Calculated properties

LAK on r²SCAN geometries run on amorphous-phase Ga2O3, O atom (bonded to 3 Ga; 2.58 Å from the defect) at interstitial H (charge -1; as H on metal; nearest metals Ga at 1.6 Å, Ga at 1.8 Å, Ga at 2.8 Å, Ga at 2.9 Å and Ga at 3.0 Å) (remark: such values missed their lab check; a learned potential made the glass; usually not the lowest form at this charge) finished: C_Q(¹⁷O) = 5.98 MHz
HSE06 on r²SCAN geometries run on non-crystalline InGaZnO4 formed by cooling at 3 kelvin per picosecond, O atom (bonded to 2 In and 1 Ga; 3.84 Å from the defect) at interstitial H (charge -1; as a hydroxyl; nearest metals Zn at 2.5 Å, In at 2.6 Å, In at 2.7 Å, In at 2.7 Å and In at 2.7 Å) (remark: such values missed their lab check; a learned potential made the glass; metals trap two of the electrons, and in HSE06 such forms are almost never as stable as charge +1; includes a lasting rearrangement of the glass) finished: C_Q(¹⁷O) = 5.60 MHz
LAK on r²SCAN geometries run on amorphous In-Ga-Zn-O (In:Ga:Zn = 2:3:1), O atom (bonded to 1 In and 2 Ga; 3.63 Å from the defect) at interstitial H (charge -1; as a hydroxyl; nearest metals In at 2.6 Å, In at 2.7 Å, In at 2.7 Å, In at 2.8 Å and In at 2.9 Å) (remark: such values missed their lab check; a learned potential made the glass; it may ionize in a larger cell; metals trap two of the electrons, and in HSE06 such forms are almost never as stable as charge +1; includes a lasting rearrangement of the glass) finished: C_Q(¹⁷O) = 4.72 MHz
HSE06 on r²SCAN geometries run on amorphous In-Ga-Zn-O (In:Ga:Zn = 1:2:1), O atom (bonded to 3 In and 1 Ga at 1.89 to 2.49 Å), sample 7, generated by quenching, no defect introduced (remark: such values missed their lab check; a learned potential made the glass) finished: C_Q(¹⁷O) = -1.66 MHz
HSE06 on r²SCAN geometries run on amorphous gallium zinc oxide with an atomic Ga:Zn ratio of 2:1, O atom (bonded to 2 Ga and 1 Zn; 3.48 Å from the defect) at an O vacancy (charge 0; the missing O was bonded to 3 Ga; nearest metals Ga at 1.5 Å, Ga at 1.9 Å, Ga at 2.2 Å, Ga at 3.1 Å and Zn at 3.4 Å) (remark: such values missed their lab check; a learned potential made the glass; includes a lasting rearrangement of the glass; the sign means little, as η is near 1) finished: C_Q(¹⁷O) = 4.18 MHz
DFT-r2SCAN run on amorphous indium gallium oxide with an atomic In:Ga ratio of 1:2, O atom (bonded to 2 In and 1 Ga; 3.18 Å from the defect) at interstitial H (charge +1; as a hydroxyl; nearest metals Ga at 2.4 Å, Ga at 2.5 Å, In at 2.6 Å, Ga at 2.9 Å and In at 3.3 Å) (remark: such values missed their lab check; a learned potential made the glass; includes a lasting rearrangement of the glass) finished: C_Q(¹⁷O) = 5.69 MHz, asymmetry parameter η of the electric field gradient tensor = 0.15
HSE06 on r²SCAN geometries run on amorphous In-Ga-Zn oxide (In:Ga:Zn = 3:1:1), O atom (bonded to 2 In and 2 Ga at 1.85 to 2.33 Å), defect-free, quenched sample 8 (remark: such values missed their lab check; a learned potential made the glass) finished: C_Q(¹⁷O) = 2.03 MHz
DFT-r2SCAN run on amorphous In2O3, O atom (bonded to 4 In; 2.52 Å from the defect) at an O vacancy holding one H (charge -1; as H on metal; the missing O was bonded to 4 In; nearest metals In at 1.9 Å, In at 2.2 Å, In at 2.4 Å, In at 2.4 Å and In at 3.4 Å) (remark: such values missed their lab check; a learned potential made the glass; it may ionize in a larger cell; metals trap two of the electrons, and in HSE06 such forms are almost never as stable as charge +1; includes a lasting rearrangement of the glass) finished: C_Q(¹⁷O) = 2.44 MHz, asymmetry parameter η of the electric field gradient tensor = 0.29
LAK on r²SCAN geometries run on amorphous gallium zinc oxide with an atomic Ga:Zn ratio of 1:2, O atom (bonded to 3 Ga and 1 Zn; to 3 Ga without the defect; 2.90 Å from the defect) at an O vacancy holding one H (charge +1; as H on metal; the missing O was bonded to 1 Ga and 2 Zn; nearest metals Ga at 1.7 Å, Zn at 2.0 Å, Zn at 2.1 Å, Ga at 3.0 Å and Zn at 3.4 Å) (remark: such values missed their lab check; a learned potential made the glass) finished: C_Q(¹⁷O) = 2.35 MHz
DFT-r2SCAN run on amorphous In-Ga-Zn oxide (In:Ga:Zn = 10:1:1), O atom (bonded to 3 In at 2.11 to 2.17 Å), defect-free, quenched sample 7 (remark: such values missed their lab check; a learned potential made the glass; the sign means little, as η is near 1) finished: C_Q(¹⁷O) = 2.02 MHz, asymmetry parameter η of the electric field gradient tensor = 0.97
LAK on r²SCAN geometries run on amorphous In-Ga-Zn oxide (In:Ga:Zn = 4:1:1), O atom (bonded to 3 In; 2.90 Å from the defect) at an O vacancy with one H 4.0 Å away (charge -1; as H on metal; the missing O was bonded to 4 In; the metals nearest to the vacant site are In at 1.7 Å, In at 1.9 Å, In at 2.0 Å, Zn at 3.7 Å and Ga at 3.8 Å) (remark: such values missed their lab check; a learned potential made the glass; metals trap two of the electrons, and in HSE06 such forms are almost never as stable as charge +1) finished: C_Q(¹⁷O) = 3.93 MHz
LAK on r²SCAN geometries run on amorphous In-Ga oxide (In:Ga = 1:1), O atom (bonded to 2 In and 2 Ga; 2.69 Å from the defect) at an O vacancy holding one H (charge -1; as H on metal; the missing O was bonded to 1 In and 3 Ga; nearest metals In at 1.5 Å, Ga at 1.7 Å, Ga at 2.1 Å, Ga at 2.7 Å and Ga at 3.0 Å) (remark: such values missed their lab check; a learned potential made the glass; metals trap two of the electrons, and in HSE06 such forms are almost never as stable as charge +1; includes a lasting rearrangement of the glass) finished: C_Q(¹⁷O) = -2.98 MHz